First-principles data

Nb<sub>3</sub>CN<sub>2</sub> (P2<sub>1</sub>), H<sub>N</sub> (site 1 of 2), on 1 of 8 sublattice sites; DFT-PBEsol; ΔE<sub>sub</sub> 2.41 eV
Hf<sub>2</sub>Zn<sub>3</sub>(0 0 1) (Cmcm), film 6.3 angstroms in thickness; DFT-HSE06 (remark: doubtful: it includes the strain energy of another functional's geometry); surface formation energy 1.73 J/m^2
Y<sub>2</sub>AlFeI<sub>2</sub> (Cm); rev-vdW-DF2; D<sub>calc</sub> 5.140 g/cm^3; mean nearest-neighbour (NN) spacing 2.841 Å; average distance between Al and its 3 nearest neighbours 2.366 Å; average distance between Fe and its 3 nearest neighbours 2.366 Å
zirconium trisulfide (P2<sub>1</sub>/m), substitutional vanadium impurity at the zirconium site, on 1 of 8 sublattice sites; DD-RSH-CAM; net magnetic moment of the simulation cell (spin only) 1 Bohr magnetons; highest spin magnetic moment among all atomic sites 1.620 Bohr magnetons
La<sub>3</sub>B<sub>4</sub>(1 0 0) (Immm), film 7.9 angstroms in thickness; DFT-HSE06 (remark: doubtful: it includes the strain energy of another functional's geometry); surface formation energy 1.46 J/m^2
TiAl3-type Pd<sub>3</sub>In, Sb<sub>Pd</sub> (site 2 of 2), Sb doping level: 6.67%; DFT-r2SCAN; a 4.030 Å; lattice parameter c 8.095 Å; avg. dopant–NN distance (12 neighbors) 2.891 Å; relative change in volume per atom 2.777 %
In<sub>3</sub>AlPSb<sub>3</sub> (Pmm2), neutral Sb<sub>In</sub> (site 3 of 3), 32-atom supercell, referenced to the pure elements; DFT (LDA) (remark: doubtful: it includes the strain energy of another functional's geometry); formation energy E<sub>f</sub> 1.46 eV
Sc<sub>3</sub>RuCo<sub>2</sub>Sn<sub>3</sub>(10-10) (P-62m), film 19.2 angstroms in thickness; BEEF-vdW; work function Φ 4.20 eV
La<sub>2</sub>Ni<sub>2</sub>GeSi (P4mm), Zn<sub>Si</sub>, on 1 of 4 sublattice sites; DFT (LDA) (remark: doubtful: it includes the strain energy of another functional's geometry); ΔE<sub>sub</sub> 1.05 eV
InGa7TeSe7 (P1); rev-vdW-DF2; a 3.866 Å; unit cell dimension b 6.684 Å; lattice parameter c 16.81 Å
Tl2ZnSiTe4 (I-42m), (100) surface, 8.3 Å film; DFT-r2SCAN; surface formation energy 0.18 J/m^2
Zr<sub>3</sub>TiTa<sub>2</sub>Ge<sub>4</sub> (Amm2); MS2 (remark: doubtful: it includes the strain energy of another functional's geometry); ΔE<sub>f</sub> -0.77 eV per atom
CaPdAuGa<sub>2</sub>, (100)-oriented film, ~8 Å thick, indexed on the ordered crystal's axes, outermost Au replaced by Cu; DFT-PBEsol; mean nearest-neighbour (NN) spacing 2.581 Å; separation of the outermost nuclei along the surface normal 6.437 Å; nearest-neighbor distance between a substituted site and the rest of the film 2.439 Å
Y<sub>5</sub>ZrSb<sub>6</sub> (C2/m), neutral Va<sub>Y</sub> (site 1 of 3), calculated in a cell of 36 atoms; DFT-HSE06; average DOS within approximately ±0.4 eV of the Fermi level 0.159 states/eV per atom
LaZr2NbO8 (C2), neutral Zr vacancy (8-fold site), 24-atom cell, from the pure elements; MACE-MPA-0+D3(BJ) (machine-learned potential); formation energy E<sub>f</sub> 13.79 eV
SrLaCu<sub>2</sub>As<sub>2</sub> (P-3m1); PET-MAD-S 1.6 (machine-learned potential); single-crystal elastic constant C44 39.21 GPa; Poisson's ratio ν<sub>H</sub> in the Hill approximation 0.238; polycrystalline longitudinal elastic wave velocity v<sub>l</sub> 4.407 km/s; v<sub>t</sub> (polycrystal) 2.583 km/s; θ<sub>D</sub>^el 304.9 K
wolframite-type MgWO4 (P2/c); DFT-HSE06; calculated energy gap 4.88 eV [experimental value: band gap = 4.06 eV (wolframite, direct, optical absorption)]
Ra<sub>2</sub>GeO<sub>4</sub>(0 0 1) (I4/mmm), film 6.7 angstroms in thickness; r²SCAN+D3(BJ); E<sub>vac</sub> − E<sub>CBM</sub> 0.69 eV
BaZnAl<sub>2</sub>(11-20) (R-3m), film 8.6 angstroms in thickness; PBEsol+D3(BJ); calculated energy gap 0.00 eV
Ta<sub>5</sub>VSi<sub>2</sub> (P-4m2); DFT-r2SCAN (remark: doubtful: the cell and its end members may not have kept one structure); alloy formation enthalpy from the Pm-3n parent compounds V<sub>3</sub>Si and Ta<sub>3</sub>Si 27.87 meV per atom
NbPt<sub>3</sub>, (100)-oriented film, thickness ~9 Å, Ni replacing the outermost Pt atoms; HSE03; work function Φ 4.35 eV
AuSe<sub>6</sub>Br<sub>2</sub> (P-1), neutral Se<sub>Br</sub>, calculated in a cell of 27 atoms; r²SCAN+D3(BJ) (remark: doubtful: the average over energy may be far from the value at the Fermi level itself, and can even change the other way); average DOS within approximately ±0.4 eV of the Fermi level 0.298 states/eV per atom
Y<sub>3</sub>Pd<sub>2</sub>Zn(10-10) (P-3m1), film 4.3 angstroms in thickness; HISS; calculated energy gap 0.00 eV
Mo2SeS3 (Pm), sheet, 3 layers; MACE-MPA-0+D3(BJ) (machine-learned potential); energy of cleavage 0.59 J/m^2
NiAs-type CoSb (P63/mmc), (11-20) surface, 7.6 Å film; DFT (LDA); work function Φ 4.82 eV
AuInTe<sub>2</sub> (P2<sub>1</sub>); DFT-PBEsol; smallest interatomic separation 2.630 Å
ordered Zr<sub>0.5</sub>Ti<sub>0.5</sub>N(0 0 1) (I4<sub>1</sub>/amd), film 8.8 angstroms in thickness; DFT-PBEsol; work function Φ 2.41 eV
Ta<sub>8</sub>Nb(1 1 0) (I4/mmm), film 7.0 angstroms in thickness; DFT-HSE06; calculated energy gap 0.00 eV
ordered In<sub>0.625</sub>Ga<sub>0.375</sub>N (Pm), neutral Va<sub>In</sub> (site 2 of 5), calculated in a cell of 32 atoms; DFT-HSE06; mean outward displacement of first-shell atoms from the defect site 0.180 Å; largest atomic shift in the host crystal 0.300 Å
MnRhCoZn(1 1 0) (F-43m), film 4.1 angstroms in thickness; DFT-r2SCAN; magnetic moment 1.65 μB/atom
GaAlBAs<sub>3</sub> (Pm), S<sub>As</sub> (site 6 of 6), on 1 of 24 sublattice sites; OFR2; calculated maximum bandgap in the neighbourhood of the Fermi energy 0.549 eV; calculated energy gap between occupied and unoccupied states 0.000 eV
MgY<sub>4</sub>Te<sub>5</sub> (I4/m), neutral B<sub>i</sub>, 30-atom supercell, referenced to the pure elements; MACE-MPA-0 (machine-learned potential); formation energy E<sub>f</sub> 1.53 eV